aqueous [Ga(C10H12N2O8)]⁻, octahedral, singlet, ligand bound by 2 amine N and 4 carboxyl O; ligand, in any protonation state: ethylenediaminetetraacetate
functional: ωB97M-V/SMD//B3LYP-D4 with 12 explicit outer waters
remark: a structure keeps a stray imaginary mode
total intrinsic atomic orbital charge on the outer waters: -0.47 e